{"formula": "gas-phase dissociative electron attachment e⁻ + GeCl3(Me-amd) → GeCl3⁻ + Me-amd", "case": "Me-amd: N,N'-dimethylacetamidinato", "xc": "r2SCAN-D4//ωB97X-D3(BJ)", "remark": "not checked against measurements", "0 K thermochemical threshold energy [eV]": -0.66}
{"formula": "amorphous Ga-Zn oxide (Ga:Zn = 1:2)", "case": "Zn atom (neighbours O at 1.85, 1.87 and 1.99 Å; nearest metal Zn at 3.08 Å; 4.14 Å from the defect) at an O vacancy (charge +1; the missing O was bonded to 4 Zn; nearest metals Zn at 1.8 Å, Zn at 2.2 Å, Zn at 2.2 Å, Zn at 2.5 Å and Zn at 3.3 Å)", "xc": "DFT (r2SCAN)", "remark": "not checked against measurements; a learned potential made the glass; it may ionize in a larger cell; the isotropic part lacks core polarization; this form is never the stable one in HSE06", "A_iso(⁶⁷Zn) [MHz]": 22.2, "principal value of A(⁶⁷Zn) with the smallest magnitude [MHz]": 21.6, "⁶⁷Zn HFC tensor principal value of intermediate magnitude [MHz]": 22.1, "⁶⁷Zn HFC tensor principal value of greatest magnitude [MHz]": 22.9}
{"formula": "isolated neutral Si–Cr atom pair", "case": "lowest-lying state found, measured from the free-atom dissociation limit", "xc": "scalar-relativistic PBE0", "remark": "not checked against measurements", "interaction energy at a separation of 1.6 Å [eV]": 3.342, "interaction energy at a separation of 1.8 Å [eV]": 0.405, "interaction energy at a separation of 2 Å [eV]": -0.846}
{"formula": "zinc-blende GaAs", "case": "Sn_{As} center, lowest-energy configuration for each charge state", "xc": "DD-r2SCAN", "relaxation volume in charge state 0 [Å^3]": 12.7, "strain derivative of the formation energy in charge state 0 under tensile biaxial strain in the (001) plane [meV/%]": -68, "strain derivative of the defect formation energy for uniaxial stress along [110] (tensile strain positive), charge state 0, minimum over defect orientations [meV/%]": -54, "rate of change of the formation energy with uniaxial-stress tensile strain along [110], q = 0, highest value over orientations [meV/%]": -13}
{"formula": "isolated neutral Na–Se atom pair", "case": "lowest-lying state found, unrestricted orbitals", "xc": "scalar-relativistic r2SCAN", "2M_S at R = 1.8 Å": 1, "2M_S at R = 2 Å": 1, "2M_S at R = 2.2 Å": 1}
{"formula": "rhombohedral Sb2Te3", "sg": "R-3m", "case": "interstitial Zn", "xc": "DD-RSH-CAM + a hydrogenic model with r2SCAN's band mass", "remark": "an unsure finite-size correction; a lower state may be missing; spin-orbit coupling matters here, and is left out; this method missed its lab check", "double donor level (+2/+1) above Ev [eV]": 0.28, "double donor level (+2/+1) below Ec [eV]": 0.00, "donor level (+1/0) above Ev [eV]": 0.28, "donor level (+1/0) below Ec [eV]": 0.00}
{"formula": "amorphous mixed oxide of indium, gallium and zinc in the atomic proportions 1:3:6", "case": "Ga atom (bonded to 4 O at 1.81 to 1.95 Å), pristine, quenched model 4", "xc": "r2SCAN with semicore states", "remark": "such values missed their lab check; a learned potential made the glass", "NQCC C_Q for Ga-71 [MHz]": 26.8}
{"formula": "porous carbon-doped oxide (SiCOH) with a methyl-to-silicon ratio of 2:3 (Si₂₇C₁₈O₄₅H₅₄ supercell)", "case": "one Kr atom", "xc": "transition-state theory on r2SCAN on r2SCAN+rVV10 geometries", "remark": "not checked against measurements; the glass is a bond-switching model; uncertain by an order of magnitude or more; a real film may be far more permeable; in some cells what the saddle joins is unconfirmed, or a lower path may be missing, or the top is approximate, as no saddle converged", "decadic logarithm of the gas permeability coefficient in mol/(m s Pa), low-concentration limit, 25 °C, median of 5 model cells": -14.7, "decadic logarithm of the gas permeability coefficient in mol/(m s Pa), low-concentration limit, 200 °C, median of 5 model cells": -14.2, "decadic logarithm of the gas permeability coefficient in mol/(m s Pa), low-concentration limit, 400 °C, median of 5 model cells": -13.9}
{"formula": "an N dangling bond (backed by three Ga) near the interface of HfO2 on GaN(0001)", "case": "1.1 Å into the GaN from interface 2, the N face, (000-1), of GaN against HfO2, total charge 0, reaction: N• + H2 → N-H + H", "xc": "r2SCAN+rVV10 + transition-state theory with a kT/h prefactor", "remark": "one path at one site in one model; the released atom ends up bonded, not free; not checked against measurements", "log10 of the ZPE-corrected reverse rate constant in s⁻¹ at 125 °C": 2.1, "log10 of the ZPE-corrected reverse rate constant in s⁻¹ at 400 °C": 6.8}
{"formula": "added oxygen atom in amorphous W₃₆Si₁₄N₅₀", "case": "in one cell, at the most stable site, with nearby atoms Si 1.66, W 2.16, W 2.60, W 2.61 Å away, without zero-point energy", "xc": "PBEsol on rescaled r2SCAN geometries", "remark": "not checked against measurements; a learned potential made the glass", "absorption energy per atom at the most stable site relative to triplet-state O₂ gas [eV]": -3.66}
{"formula": "interstitial oxygen in low-density amorphous InGaZnO₄ (4.75 g/cm³)", "case": "site forming a peroxide in charge state 0, one O bonded to two Ga (1.90 and 1.95 Å), the other to Zn (2.07 Å) and In (2.33 Å)", "xc": "DD-PBE0", "remark": "a learned potential made the glass; not checked against measurements, and a related check on crystals missed; a single hole may be bound too weakly; one site in one model", "effective correlation energy U [eV]": -0.25}
{"formula": "pristine W(100)", "case": "one impact of a neutral 15 eV He atom, θ = 0° from the surface normal, impact parameters b1 = 1.29 Å and b2 = 1.64 Å (both top-layer W), T_slab = 0 K, depth = 0 at the topmost host atom, negative above", "xc": "r2SCAN molecular dynamics", "remark": "one trajectory, not a mean", "projectile's kinetic energy 17.3 fs into the simulation [eV]": 4.53, "projectile's kinetic energy 23.1 fs into the simulation [eV]": 3.16, "projectile's kinetic energy 32.9 fs into the simulation [eV]": 1.30, "projectile's kinetic energy 42 fs into the simulation [eV]": 8.11, "projectile's kinetic energy 51 fs into the simulation [eV]": 11.16, "projectile's kinetic energy 59.3 fs into the simulation [eV]": 11.52}